DFT results

bare wurtzite ZnO(10-10), reaction NH3 → NH2* + H* (dissociative adsorption), simulation box cross-sectional area: 1.34 nm2; transition-state theory on RPBE//r²SCAN+rVV10 (remark: r2SCAN+rVV10 missed its lab check on barriers); log10(k/s⁻¹) from the adsorbed state at 100 °C 3.5; log10(k/s⁻¹) from the adsorbed state at 200 °C 5.5; log10(k/s⁻¹) from the adsorbed state at 300 °C 6.8; log10(k/s⁻¹) from the adsorbed state at 400 °C 7.8